Computed values

Q: What does r2SCAN meta-GGA give for MnFeB [P4/mbm]?
A: The cell volume per atom is 9.6 Å³ per atom.

Task: estimate the r2SCAN meta-GGA result for orthorhombic Lu2NiIn2Sn4 [Cmmm, #65].
Answer: magnetic moment 0.00 μB/atom